DFT results

hydroxylated monoclinic HfO2(-111), with 2.3 terminal OH and 2.3 bridging OH per nm², surface O atom (bonded to 3 Hf, and to B of the adsorbate; 1.1 Å below the adsorbate-free surface's top heavy atom) beside intact adsorbed BH3, coverage 0.76 per nm² by r2SCAN ΔSCF on r2SCAN+rVV10 geometries (remark: its lab check passed, but had no case like this) → binding energy Eb of the oxygen 1s level with respect to the vacuum level of the surface without adsorbates (calibrated to one measured line) 536.53 eV, O 1s BE shift from the substrate signal 1.32 eV, initial-state component of the O 1s binding energy shift with respect to the substrate line 0.87 eV, final-state relaxation term in BE(O 1s) − BE(substrate O 1s) 0.45 eV